OH-terminated α-cristobalite SiO2(101) with 4.9 OH nm⁻² as single silanols, reaction O-SiHMe(OEt)* + H2O → O-SiHMe(OH)* + EtOH (co-reactant's ligand exchange; following O-H* + SiHMe(OEt)2 → O-SiHMe(OEt)* + EtOH; the grafted Si is bonded to one O of the surface), periodic cell with a 1.63 nm² cross section / r2SCAN+rVV10 / Si-O distance at the transition state (a bond that the reaction forms): 1.83 Å / H-O distance at the transition state (a bond that the reaction forms, shorter of two): 1.28 Å / H-O distance at the transition state (a bond that the reaction forms, longer of two): 1.41 Å / O-H distance at the transition state (a bond that the reaction breaks, shorter of two): 1.06 Å / O-H distance at the transition state (a bond that the reaction breaks, longer of two): 1.15 Å / Si-O distance at the transition state (a bond that the reaction breaks): 1.91 Å